## amorphous InGaZnO₄, Ga atom (neighbours O at 1.86, 1.87, 1.89, 1.92 and 2.13 Å; nearest metal Ga at 2.88 Å; 2.5 Å from the defect) at interstitial H (charge +1; as a hydroxyl; nearest metals Ga at 2.5 Å, In at 2.6 Å, In at 2.7 Å, In at 2.9 Å and Ga at 2.9 Å)
LAK on r2SCAN geometries results
remark: such values missed their lab check; a learned potential made the glass; includes a lasting rearrangement of the glass
NQCC C_Q for Ga-71: 9.2 MHz
asymmetry parameter of the nuclear quadrupole interaction: 0.30